Computed values

Within DFT (r2SCAN), the (11-20) surface of RaCa2As2 in P-3m1 (7.3 Å film) is found to have an ionization energy of 3.60 eV.
A (101)-oriented surface of CaRhAsF in P4/nmm (10.8 Å thick layer) was studied in r2SCAN+D3(BJ), where its surface energy γ equals 1.06 J/m^2.
A neutral Cu-site vacancy (next to 1 Au, 1 In and 6 Sn) in Au-Cu-In-Sn compound Au₂Cu₃InSn₆ in R3̄ (supercell size: 24 atoms) was studied in optB86b-vdW, where its mean density of states in a window of roughly ±0.4 eV centred on E_F equals 0.403 states/eV per atom.
Within DFT (LDA), a (100)-oriented surface of Pb₂Sn₂SeTe₃ in C2/m (21.8 Å thick layer) is found to have an EA of 4.60 eV.
A (010)-oriented surface of Ag₂SiSe₃ in P2₁/c (3.4 Å thick layer) was studied in HISS+SOC, where its ionization energy equals 6.39 eV.
Within DFT (PBEsol), a (100)-oriented surface of strontium beryllium phosphide (Sr₂BeP₂) in Cmc2₁ (3.9 Å thick layer) is found to have a theoretical E_g of 1.47 eV.
Within WC, magnesium scandium silicide (MgSc₂Si₂) in P4/mbm is found to have a mean density of states in a window of roughly ±0.4 eV centred on E_F of 0.405 states/eV per atom.
Within r2SCAN+SOC, a Ti-on-Ta substitution in Ta-Nb-W compound TaNbW₄ in P3̄m1 (substituted fraction x = 1/6) is found to have a mean density of states in a window of roughly ±0.4 eV centred on E_F of 0.524 states/eV per atom.
Hf3Co4Ge2Si2 in C2/m was studied in hybrid DFT (HSE06), where its mean density of states in a window of roughly ±0.4 eV centred on E_F equals 0.348 states/eV per atom.
An Ir-on-Rh substitution in manganese rhodium silicide (MnRhSi) in Pnma (substituted fraction x = 1/8) was studied in DFT (PBEsol), where its substitutional energy equals 0.16 eV.
A (100)-oriented surface of Pd-Au-In compound PdAu₂In in I4̄m2 (10.3 Å thick layer) was studied in optB86b-vdW (remark: doubtful), where its mean density of states in a window of roughly ±0.2 eV centred on E_F equals 0.465 states/eV per atom.
Within SOGGA11, a neutral C antisite on the Ga site in titanium gallium carbide (Ti₆Ga₂C) in P6̄2m (27-site supercell, all Δμ = 0 relative to the elemental phases) (remark: doubtful: it includes the strain energy of another functional's geometry) is found to have a formation enthalpy of 0.51 eV.